{"formula": "thermal ALD of Mo on Mo(110) using CpMo(CO)2(η3-C3H5) followed by CH3CH(CH3)OH", "case": "doses: 10 Pa for 2 s then 100 Pa for 10 s, with 5 s purges", "xc": "a mean-field microkinetic model on RPBE//rev-vdW-DF2 (worse than guessing on published processes)", "remark": "this model missed its lab check; the precursor already loosens a ligand as it lands; the model has no sink for the precursor's carbon, so any that stays limits growth; no growth of Mo, with solid C favoured; that may be false, as this functional puts deposition too far uphill", "net Mo GPC at 100 °C [atoms/nm²]": 0.00, "net Mo GPC at 200 °C [atoms/nm²]": 0.00, "net Mo GPC at 300 °C [atoms/nm²]": 0.00, "net Mo GPC at 400 °C [atoms/nm²]": 0.00}